DFT results

According to PBE0-D3(BJ)/SMD//B3LYP-D4, the aqueous cleavage of the Ga-O bond of Ga(OH)2(H2O)-OZn(OH)(H2O)2 (a cluster model of an oxide of In, Ga, Zn or Sn, such as IGZO or ITO) by H2O2 (keeping its O-O bond) (3 further explicit waters, etchant at 1 mol/L, a path on which the metal first binds the new group) (remark: this method missed its lab check; includes the metal's uptake of water; the metal may hold too few waters; forms with a further bridge, which can be much lower, were left out) has a Gibbs free energy of the reactant complex relative to the separated reactants at 25 °C of -13.1 kJ mol⁻¹, an activation free energy ΔG‡ from the isolated reactants to TS1 at 25 °C (H transfer with formation of the Ga-O bond) of 16.3 kJ mol⁻¹, a Gibbs free energy change from the separated reactants to the bond-intact intermediate bearing a new non-water ligand on the metal center at 25 °C of 8.3 kJ mol⁻¹ and a Gibbs energy of the Ga–O cleavage transition state (TS2) at 25 °C measured from the reactants at infinite separation of 38.9 kJ mol⁻¹.